First-principles data

Within DFT-r2SCAN, V$_{2}$Mo$_{2}$O$_{7}$ (space group P$\bar{1}$) is found to have a shear modulus of 101 GPa and an E of 261 GPa. Ni8GaAl (space group R-3m) was studied in DFT-r2SCAN, where its shear modulus equals 97 GPa and its E equals 252 GPa.